Computed values

Formula, Case, Theory, Remark, Result
neutral B atom interacting with a neutral N atom in vacuum, "head-on approach along the lowest potential curve found, at the stated c.m. energy", scalar-relativistic MP2, not checked against measurements, apsis of the collision at 3000 eV 0.0970 Å
an isolated pair of neutral Mn and Bi atoms, "lowest electronic state found, head-on collision, by centre-of-mass energy", scalar-relativistic LDA, "not checked against measurements; lacks spin-orbit coupling, which matters here", apsis of the collision at 1 eV 1.928 Å; apsis of the collision at 3 eV 1.835 Å; apsis of the collision at 10 eV 1.659 Å; apsis of the collision at 30 eV 1.436 Å; apsis of the collision at 100 eV 1.156 Å